First-principles data

PBEsol predicts that V2AgO6 (space group P-1) has a net magnetic moment μ of 0.11 Bohr magnetons per atom.